Calculated properties

| formula | symmetry | system | experiment | functional | result |
|---|---|---|---|---|---|
| MoSe2 | - | 2D slab, uniaxial strain εxx = +0.5%, x ∥ shortest lattice vector | - | DFT-PBE | min. optical phonon freq. at Γ (imag. as negative) 161.8 1/cm |
| tetragonal SmY2O4Cl | #123 | - | - | DFT-PBE | a-axis length 3.939 angstrom; lattice parameter c 9.091 angstrom; D_calc 5.034 g cm⁻³; avg. NN distance rNN 2.373 angstrom |
| rhombohedral GaAlN2 | #166 | under 6 GPa pressure | - | DFT-PBEsol | a-axis length 2.903 angstrom; lattice parameter c 14.22 angstrom; D_calc 5.986 g cm⁻³; avg. NN distance rNN 2.039 angstrom; shortest bond length from Ga to its first coordination sphere 2.082 angstrom; longest center-to-vertex distance in the Ga coordination polyhedron 2.082 angstrom |
| trigonal PbSi3C4 | #156 | - | - | DFT (LDA) | CBM effective mass 0.34 m_0 |
| TaMoCo6 | P4/mmm | - | - | DFT-PBE | electronic density of states near the Fermi level (within about 0.2 eV) 0.922 states/eV per atom; spin polarization P close to the Fermi level 9.87 %; largest local spin magnetic moment μ_spin 0.247 μB |
| inverse Heusler Mn2CoAl | - | biaxial ε∥ = +1.6%, (001) plane | - | MACE-MPA-0 (machine-learned potential) | min. optical phonon freq. at Γ (imag. as negative) 162.6 1/cm |
| monoclinic Sn2GeSiO8 | #12 | - | - | rigid-ion Morse (force field) | K0 253 GPa |
| trigonal Mg2SiO4 | #164 | biaxial ε∥ = +3%, (10-10) plane | unstrained Mg2SiO4 (forsterite, Pnma): band gap = 8.4 eV (single crystal) | DFT (LDA) | calculated minimum direct band gap 4.158 eV |